Computed values

We ran r2SCAN on HSE06 geometries on C on O's site next to interstitial F in monoclinic HfO2 (P21/c) (charge 0, spin 1/2, on the O site with 3 Hf at a mean 2.08 Å, about C1 symmetry, nucleus: Hf with 7 O at 2.09 to 2.27 Å and 1 C at 2.21 Å, 2.21 Å from the atom with the most spin) (remark: a lower, rearranged state exists; the isotropic part lacks core polarization) and found that its isotropic hyperfine coupling constant of ¹⁷⁷Hf is -18.7 MHz and its axial hyperfine constant b of hafnium-177 with A∥ = a + 2b is 0.45 MHz.